Simulation summary

PBEsol+D3 predicts that HgLi₂SiS₂Se₂ (space group Fmm2) has a volume of 21 Å³/atom.
AM05 predicts that SrPdAs (space group P-6m2) (on the lattice of BaPdAs) has a density of states within about 0.2 eV of the Fermi level of 0.507 states/eV per atom and a mean Fermi velocity of 5.746 10⁵ m/s.